Simulation summary

formula & space group & method & splitting of the top two valence bands [eV] \\
\hline
C9H10 & P21/c & r2SCAN+rVV10 & 0.00 \\